First-principles data

[r²SCAN on r²SCAN+rVV10 geometries] Ru(0001), with a quarter layer of O in hcp hollows (2×2), surface Ru atom (bonded to 9 Ru, and to F of the adsorbate; 1.2 Å below the adsorbate-free surface's top heavy atom; one of 2 alike) beside intact adsorbed MoF6, coverage 0.99 per nm² (remark: partly dissociated, with a bond stretched by over 18%): Bader charge on Ru in the ground state = 0.21 e, Bader charge on core-ionised Ru, counting the hole's positive charge = -0.10 e
[DFT-r2SCAN] an extra Ru atom in amorphous Ta50N32O18, relaxed from the largest voids, mean over sites (remark: a learned potential made the glass): net Bader charge on Ru in the relaxed resting position = -0.57 e, volume assigned to ruthenium at rest by Bader partitioning of the charge density = 18.9 Å3, local magnetic moment of Ru in the relaxed position = 0.0 Bohr magnetons, shortest Ru–X distance (X = any atom), relaxed geometry = 2.16 Å
[r²SCAN on r²SCAN+rVV10 geometries] bare RuAl (110) substrate, surface Ru atom (bonded to 6 Al and 4 Ru, and to Cl of the adsorbate; 0.1 Å above the adsorbate-free surface's top heavy atom; one of 4 alike) beside intact adsorbed Si2Cl6, 1.00 nm⁻² coverage (remark: at best metastable, as a reacted form is lower): Bader charge on Ru in the ground state = -1.66 e, Bader charge on core-ionised Ru, counting the hole's positive charge = -1.49 e
[DFT-r2SCAN] an extra Ru atom in amorphous Si3N4, charge +1, mean over cells' lowest sites (remark: a learned potential made the glass; the guest binds to a flaw of the glass in some cells): QB(Ru) = 0.38 e, spin moment of the whole cell (N↑ − N↓) = 1 Bohr magnetons
[DFT-r2SCAN] an extra Ru atom in amorphous In2O3, charge +4, mean over cells (remark: a learned potential made the glass; charge or spin leaves the guest in some cells; an electronic state is unsure): q_Bader(Ru) at the starting point of migration = 1.93 e, net spin moment at the initial site of the migration path = 2 Bohr magnetons, Ru nearest-neighbor distance before migration = 1.89 Å, network deformation energy of the glass in the initial configuration of the diffusion hop = 7.25 eV
[rev-vdW-DF2] Ru/1H-NbS2 monolayer with one upper-face S monovacancy (one Ru atom, no substrate), adsorption from the upper side, relaxed: QB(Ru) = -0.05 e, μ_Ru (Hirshfeld) = 0.15 Bohr magnetons, spin moment of the whole cell (N↑ − N↓) = 0.37 Bohr magnetons, shortest ruthenium–sulfur distance = 2.28 Å, shortest ruthenium–niobium distance = 2.41 Å
[DFT-r2SCAN] Ru interstitial in a-Cu50Zr50, relaxed from the largest voids, site-averaged (remark: a learned potential made the glass): net Bader charge on Ru in the relaxed resting position = -1.78 e, volume assigned to ruthenium at rest by Bader partitioning of the charge density = 22.2 Å3, local magnetic moment of Ru in the relaxed position = 0.0 Bohr magnetons, shortest Ru–X distance (X = any atom), relaxed geometry = 2.47 Å
[DFT-r2SCAN] tungsten mononitride (Pm-3m), migration of the ruthenium interstitial: QTAIM (Bader) net atomic charge of Ru at the saddle point = 0.54 e, magnetic moment of Ru at the transition state = 0.0 Bohr magnetons, V_rel (saddle point) = 12.3 Å3, d_min(Ru-N) at the TS = 2.08 Å, d_min(Ru-W) at the TS = 2.69 Å
[r²SCAN+rVV10] one Ru atom on free-standing monolayer h-BN with a 21.8° tilt boundary of pentagons and heptagons, with N-N bonds, where it lands from below: QB(Ru) = 0.74 e, μ_Ru (Hirshfeld) = 1.71 Bohr magnetons, spin moment of the whole cell (N↑ − N↓) = 2 Bohr magnetons, shortest ruthenium–nitrogen distance = 1.90 Å
[DFT-r2SCAN] Ru interstitial in a-HfO2, defect charge -1, energetically preferred site of each cell, arithmetic mean over cells (remark: a learned potential made the glass): QB(Ru) = -0.11 e, spin moment of the whole cell (N↑ − N↓) = 1 Bohr magnetons
[DFT-r2SCAN] Ru interstitial in a-Ru50Ti50, relaxed from the largest voids, site-averaged (remark: a learned potential made the glass): net Bader charge on Ru in the relaxed resting position = -1.15 e, volume assigned to ruthenium at rest by Bader partitioning of the charge density = 19.1 Å3, local magnetic moment of Ru in the relaxed position = 0.0 Bohr magnetons, shortest Ru–X distance (X = any atom), relaxed geometry = 2.36 Å
[rev-vdW-DF2] Ru/1H-TaS2 monolayer with one upper-face S monovacancy (one Ru atom, no substrate), adsorption from the upper side, relaxed: QB(Ru) = -0.47 e, μ_Ru (Hirshfeld) = 0.00 Bohr magnetons, spin moment of the whole cell (N↑ − N↓) = 0 Bohr magnetons, shortest ruthenium–tantalum distance = 2.47 Å